Calculated properties

Within PBEsol, rock-salt LiCl (-0.8% uniaxial deformation along [001]) is found to have a softest optical mode frequency at q = 0 (negative if unstable) of 203.5 cm⁻¹, a mean high-frequency relative permittivity of 3.087, a zero-frequency electronic refractive index (directional average) of 1.757 and a n_e − n_o of -0.003. Experimentally, unstrained LiCl (Fm-3m) has an electronic permittivity of 2.7 (table mostly at 300 K) and a refractive index of 1.646 (extrapolated to infinite wavelength). Within PBE, ordered Ga0.5Al0.5As0.5Sb0.5 in P3m1 (-1.5% equibiaxial strain in (0001)) is found to have a softest optical mode frequency at q = 0 (negative if unstable) of 47.15 cm⁻¹. Within PET-MAD-S 1.6 (machine-learned potential), MoWSe6 in P4mm is found to have a softest optical mode frequency at q = 0 (negative if unstable) of -35.57 cm⁻¹. Within r2SCAN, YAu2Tl in Fm-3m is found to have a softest optical mode frequency at q = 0 (negative if unstable) of 67.26 cm⁻¹. Within SevenNet-l3i5 (machine-learned potential), TaSbO5 in C2/m is found to have a softest optical mode frequency at q = 0 (negative if unstable) of 25.72 cm⁻¹. Within LDA, HfSSe in P-3m1 (under 4 GPa) is found to have a softest optical mode frequency at q = 0 (negative if unstable) of 37.30 cm⁻¹. Within MACE-MPA-0 (machine-learned potential), HfGeN2 in P4/mmm is found to have a softest optical mode frequency at q = 0 (negative if unstable) of -288.2 cm⁻¹. MgSiN2 in P3m1 was studied in PET-MAD-S 1.6 (machine-learned potential), where its softest optical mode frequency at q = 0 (negative if unstable) equals 226.1 cm⁻¹. C40 CrSi2 (-1.2% uniaxial deformation along [0001]) was studied in PBEsol, where its softest optical mode frequency at q = 0 (negative if unstable) equals 205.4 cm⁻¹. AuAgSn2In2 in P-6m2 was studied in PET-OMat-S (machine-learned potential), where its softest optical mode frequency at q = 0 (negative if unstable) equals -41.13 cm⁻¹. Within vdW-DF-C09, PbTiO3 in P4mm (+3.6% biaxial strain in the (001) plane, other dimensions held) is found to have a softest optical mode frequency at q = 0 (negative if unstable) of -158.3 cm⁻¹. Within PBE, ordered Cd0.5Zn0.5S0.5Se0.5 in R3m is found to have a softest optical mode frequency at q = 0 (negative if unstable) of 48.63 cm⁻¹. Within PBE, Zr3InN4 in Pm-3m is found to have a softest optical mode frequency at q = 0 (negative if unstable) of 134.0 cm⁻¹. Within SevenNet-0 (machine-learned potential), PbB2SiO6 in R-3 is found to have a softest optical mode frequency at q = 0 (negative if unstable) of 84.68 cm⁻¹. Within LDA, ordered In0.5Ga0.5S in P-6m2 is found to have a softest optical mode frequency at q = 0 (negative if unstable) of 20.65 cm⁻¹. cubic CsPbF3 (-2% equibiaxial strain in (001)) was studied in WC, where its softest optical mode frequency at q = 0 (negative if unstable) equals -96.04 cm⁻¹.